r²SCAN+rVV10 predicts that PuS₃ (P2₁/m, no. 11) has an average Bader charge of Pu of 1.93 e and an average Bader charge of S of -0.64 e.
DFT-r2SCAN predicts that Ge₂La₅Sb (I4/mcm, no. 140) has an average Bader charge of La of 1.11 e, an average Bader charge of Ge of -1.83 e and an average Bader charge of Sb of -1.89 e.
r²SCAN+rVV10 predicts that InTa₄Te₈ (F4̄3m, no. 216) has an average Bader charge of In of 0.75 e, an average Bader charge of Ta of 1.20 e and an average Bader charge of Te of -0.70 e.
DFT-r2SCAN predicts that Cs₂F₅OV (I4mm, no. 107) has an average Bader charge of Cs of 0.94 e, an average Bader charge of V of 2.49 e, an average Bader charge of O of -0.83 e and an average Bader charge of F of -0.71 e.
DFT-r2SCAN predicts that Fe₄Pd₅ (P6₃/mcm, no. 193) has an average Bader charge of Fe of 0.63 e and an average Bader charge of Pd of -0.51 e.
DFT-r2SCAN predicts that L12 AuPd₃ (Pm3̄m, no. 221) has an average Bader charge of Pd of 0.05 e and an average Bader charge of Au of -0.16 e.
DFT-r2SCAN predicts that LaAu8Ga4 (I4/mmm) has an average Bader charge of La of 1.71 e, an average Bader charge of Au of -0.48 e and an average Bader charge of Ga of 0.54 e.
DFT-r2SCAN predicts that Cu₆Zn (R3̄, no. 148) has an average Bader charge of Cu of -0.03 e and an average Bader charge of Zn of 0.19 e.
DFT-r2SCAN gives AlBeInS₄ (I4̄, no. 82) an average Bader charge of Be of 1.68 e, an average Bader charge of In of 1.37 e, an average Bader charge of Al of 2.34 e and an average Bader charge of S of -1.35 e.
r²SCAN+rVV10 gives La₆S₂Se₃Si (C2/m, no. 12) an average Bader charge of La of 1.57 e, an average Bader charge of Si of -1.92 e, an average Bader charge of Se of -1.45 e and an average Bader charge of S of -1.57 e.
r²SCAN+U+rVV10 gives AgCl₆CrCs (C2, no. 5) an average Bader charge of Cs of 0.90 e, an average Bader charge of Ag of 0.86 e, an average Bader charge of Cr of 1.68 e and an average Bader charge of Cl of -0.57 e.
r²SCAN+U predicts that BaCo₂O₆Sr (P6̄m2, no. 187) has an average Bader charge of Ba of 1.63 e, an average Bader charge of Sr of 1.69 e, an average Bader charge of Co of 1.60 e and an average Bader charge of O of -1.09 e.